[HSE06] rutile tin dioxide in P4_2/mnm, Mn_Sn center, neutral, 3 unpaired electrons: distance from Mn to O (the 4 nearest O) = 1.94 Å, stretching force constant between Mn and O (the 4 nearest O) = 3.9 eV/Å², distance from Mn to O (the 5th to 6th nearest O) = 1.95 Å, stretching force constant between Mn and O (the 5th to 6th nearest O) = 2.6 eV/Å²